compound, space group, case, theory, remark, binding energy of the most weakly bound O atom [eV], volume occupied by the most loosely bound oxygen atom [Å3], change in total magnetic moment of the cell on removing one O atom [Bohr magnetons]
C-type dysprosia, -, element: O, SCAN, 4f moments left out, 7.09, -1.4, 0.00
LaDyAl2O6, Pmn21, element: O, SCAN, 4f moments left out, 6.96, 1.2, 0.00